Computed values

r²SCAN run on sodium calcium iridium oxide (NaCa2Ir2O7) [No. 36], (100) slab (remark: on (100), O next to Ca, H to Ca and O) finished: r2SCAN H2O* dissociation barrier = 0.10 eV, transition-state energy E_TS for dissociative adsorption of H2O (r²SCAN) = -0.87 eV
r2SCAN+rVV10 run on Cs4HfSeS3 [No. 218] finished: K_0 = 20 GPa
r²SCAN run on Cu3AsS4 [No. 160] finished: volumetric mass density = 4.37 g cm⁻³, energy relative to competing phases = 188 meV per atom, energy of cohesion = 3.42 eV per atom, DOS(E_F) = 0.92 per eV per atom [expt.: Cu3AsS4 (enargite, Pmn21): density 4.5 g/cm³ (specific gravity)]
the study of a defect (r2SCAN, against HSE06's band edges) run on AlVO4 [P3121], interstitial H finished: E_form (mid-gap Fermi level, growth conditions favoring the defect) = 0.57 eV
r2SCAN+rVV10 run on In4As3Te [I-42m] finished: formation energy = -0.27 eV per atom
r²SCAN run on NiPt2 [P63/mmc] finished: K_0 = 228 GPa
r²SCAN run on TiAl2Ge [I4/mmm] finished: volumetric mass density = 4.67 g cm⁻³, energy relative to competing phases = 86 meV per atom, energy of cohesion = 4.26 eV per atom, DOS(E_F) = 0.49 per eV per atom
r²SCAN run on potassium tantalum tungsten nitride (KTa2W2N5) [No. 187] finished: modulus of elasticity in shear = 167 GPa, tensile modulus = 413 GPa
r²SCAN run on Y3CuSiSe7 [No. 173] finished: calculated band gap E_g = 1.88 eV
r²SCAN run on SiB3O6 [No. 205] (remark: with most of the surface rearranged) finished: surface area fraction of the dominant form on the equilibrium crystal shape = 99 %, equilibrium morphology flatness = 1, degree of elongation of the equilibrium particle shape = 1, ECS sphericity = 0.95
linear response in LDA run on nickel zinc gallium nitride (Ni12Zn3GaN3) [No. 166] finished: max. Stoner factor = 0.71
r2SCAN+U ΔSCF, scaled to measurement run on Li2CaMgAl2N4 [No. 2] finished: estimated lowest 4f→5d absorption energy of Ce³⁺ = 1.87 eV